First-principles data

monoclinic AlGa5P6 (Cm), +4.5% (001) biaxial strain, out-of-plane dimension fixed | GFN1-xTB (tight binding) | strain-induced change in total energy 40.74 meV atom⁻¹ | ⟨σ_∥⟩ (tension positive) 5.857 GPa
cubic LaO6RbSrTe (F-43m), (111) biaxial strain, ε = +1.6% | DFT (PBE) (remark: doubtful: the cells may differ in a second way, such as a distortion that only some of them made, so their differences needn't come from the stated change) | strain-induced change in total energy -1.036 meV atom⁻¹ | ⟨σ_∥⟩ (tension positive) 1.458 GPa
zinc-blende AsGa (F-43m), (001) biaxial strain, ε = -1.5% | DFT (r2SCAN) | strain-induced change in total energy 4.120 meV atom⁻¹ | ⟨σ_∥⟩ (tension positive) -1.976 GPa
cubic BiCoZr (F-43m), -0.5% strain applied along the [001] axis | DFT (r2SCAN) | strain-induced change in total energy 0.399 meV atom⁻¹ | applied uniaxial stress (σ > 0 for tension) -1.190 GPa
tetragonal CNi8O (P4/mmm), +3% strain applied along the [001] axis | PET-OMat-S (machine-learned potential) | strain-induced change in total energy 4.498 meV atom⁻¹ | applied uniaxial stress (σ > 0 for tension) 4.244 GPa
tetragonal CoNiSi2 (P4/mmm), (100) biaxial strain, ε = -2.4% | GFN1-xTB (tight binding) | strain-induced change in total energy -2.110 meV atom⁻¹ | ⟨σ_∥⟩ (tension positive) 0.678 GPa
Li4BaMgSi2 (Pmm2), -3.6% biaxial strain in the (100) plane | DFT (r2SCAN) | strain-induced change in total energy 14.24 meV atom⁻¹ | ⟨σ_∥⟩ (tension positive) -2.936 GPa
monoclinic In2N8Si3Zn3 (Pm), -1% strain applied along the [100] axis | DFT (PBEsol) | strain-induced change in total energy 0.786 meV atom⁻¹ | applied uniaxial stress (σ > 0 for tension) -2.071 GPa
orthorhombic LiMnO4Rh (Imma), -2% strain applied along the [100] axis | PET-OMat-S (machine-learned potential) | strain-induced change in total energy 2.428 meV atom⁻¹ | applied uniaxial stress (σ > 0 for tension) -3.706 GPa
monoclinic Cu4Ni (C2/m), (001) biaxial strain, ε = +1.5% | EAM (force field) | strain-induced change in total energy 2.785 meV atom⁻¹ | ⟨σ_∥⟩ (tension positive) 2.417 GPa
rhombohedral InO4ScZn (R3m), -2.4% strain applied along the [11-20] axis | r2SCAN+rVV10 | strain-induced change in total energy 3.480 meV atom⁻¹ | applied uniaxial stress (σ > 0 for tension) -3.746 GPa
Te2Zr, atomically thin sheet, both in-plane lattice constants changed by +3% | DFT (PBE) | strain-induced change in total energy 11.89 meV atom⁻¹ | avg. in-plane σ_2D (tension > 0) 1.463 N/m
orthorhombic B3GaN2P2 (Imm2), (010) biaxial strain, ε = +1.6% | PBE+D3(BJ) | strain-induced change in total energy 6.467 meV atom⁻¹ | ⟨σ_∥⟩ (tension positive) 4.429 GPa
orthorhombic Ge3Si5 (Cmm2), -0.8% strain applied along the [010] axis | DFT (PBEsol) | strain-induced change in total energy 0.629 meV atom⁻¹ | applied uniaxial stress (σ > 0 for tension) -1.182 GPa
monoclinic As3Bi7 (Cm), (010) biaxial strain, ε = -1% | DFT-LDA | strain-induced change in total energy 1.580 meV atom⁻¹ | ⟨σ_∥⟩ (tension positive) -0.817 GPa
AlTaO4 (Pbcn), -3% biaxial strain in the (100) plane, other dimensions held | PET-OMat-S (machine-learned potential) | strain-induced change in total energy 33.55 meV atom⁻¹ | ⟨σ_∥⟩ (tension positive) -18.63 GPa